Calculated properties

With r²SCAN, we obtain for a dilute C solute on N's site in eta-Mo3Fe3N (Fd-3m) a solution energy at the solubility limit of 0.28 eV and a solute misfit volume of 0.5 Å³ per solute atom.
With r²SCAN, we obtain for Cu4P8Si (100) (I4_1/a) (P termination above Cu, from the bulk band edges) an IP of 5.10 eV.